{"compound": "solid Fe(C8H7)(C5H5) (C8H7 has SMILES CC#Cc1ccc[cH-]1)", "system": "molecular solid, space group: P-1, formula units per primitive cell: 4", "method": "rev-vdW-DF2", "remark": "this method missed its lab check on differences between like compounds", "vibrational zero-point energy of the vapour relative to the solid [kJ mol⁻¹]": -3.8}
{"compound": "solid Fe(C8H7F3NOS)2(OtBu) (C8H7F3NOS has SMILES Cc1nc(C=C([O-])C(F)(F)F)sc1C)", "system": "molecular crystal, space group P-1, 2 formula units per primitive cell", "method": "rev-vdW-DF2", "remark": "this method missed its lab check on differences between like compounds", "vibrational zero-point energy of the vapour relative to the solid [kJ mol⁻¹]": -5.1}
{"compound": "solid Re(C6H5O)(CO)3 (C6H5O has SMILES [O-]C=C1C=CC=C1)", "system": "molecular crystal, space group P21/c, 4 formula units per primitive cell", "method": "rev-vdW-DF2", "remark": "this method missed its lab check on differences between like compounds", "vibrational zero-point energy of the vapour relative to the solid [kJ mol⁻¹]": -4.2}
{"compound": "solid C6H18AsCl2NSi2 (SMILES C[Si](C)(C)N([As](Cl)Cl)[Si](C)(C)C)", "system": "molecular solid, space group: P-1, formula units per primitive cell: 2", "method": "rev-vdW-DF2", "remark": "this method missed its lab check on differences between like compounds", "vibrational zero-point energy of the vapour relative to the solid [kJ mol⁻¹]": -1.1}
{"compound": "sublimation La2(OtBu)2(C5H5)4(s) → La2(OtBu)2(C5H5)4(g)", "system": "molecular crystal, space group P21/c, Z = 2 in the primitive cell, hypothetical structure based on the Er analogue", "method": "rev-vdW-DF2", "remark": "this method missed its lab check on differences between like compounds", "vibrational zero-point energy of the vapour relative to the solid [kJ mol⁻¹]": -3.4}
{"compound": "solid Os(C9H12)(C6H10)(CO) (C9H12 has SMILES C1=CC2CC=CC(C1)C2, C6H10 has SMILES C=C(C)C(=C)C)", "system": "molecular crystal, space group P-1, Z = 2 in the primitive cell, hypothetical structure based on the Ru analogue", "method": "rev-vdW-DF2", "remark": "this method missed its lab check on differences between like compounds", "vibrational zero-point energy of the vapour relative to the solid [kJ mol⁻¹]": -1.8}
{"compound": "sublimation 1/2 Ga2(C7H17N2O)2(Me)4(s) → GaC9H23N2O(g) (C7H17N2O has SMILES CN(C)CC([O-])CN(C)C)", "system": "molecular crystal, s.g. P-1, 1 formula unit per primitive cell, hypothetical, indium-analogue packing, disorder resolved into an ordered model", "method": "rev-vdW-DF2", "remark": "this method missed its lab check on differences between like compounds", "vibrational zero-point energy of the vapour relative to the solid [kJ mol⁻¹]": -3.0}
{"compound": "the sublimation BeCl2(s) → BeCl2(g)", "system": "framework structure, space group I41/acd, 16 formula units per primitive cell", "method": "rev-vdW-DF2", "remark": "this method missed its lab check on differences between like compounds", "vibrational zero-point energy of the vapour relative to the solid [kJ mol⁻¹]": -3.9}
{"compound": "the sublimation 1/2 Os2(C5Me5)2H4(s) → OsC10H17(g)", "system": "molecular crystal, space group P2/c, 2 formula units per primitive cell", "method": "rev-vdW-DF2", "remark": "this method missed its lab check on differences between like compounds", "vibrational zero-point energy of the vapour relative to the solid [kJ mol⁻¹]": -7.3}
{"compound": "solid C8H18Br4Si2 (SMILES CC(C)(C)[Si](Br)(Br)[Si](Br)(Br)C(C)(C)C)", "system": "P-1 molecular crystal with 1 formula unit in the primitive unit cell", "method": "rev-vdW-DF2", "remark": "this method missed its lab check on differences between like compounds", "vibrational zero-point energy of the vapour relative to the solid [kJ mol⁻¹]": -0.8}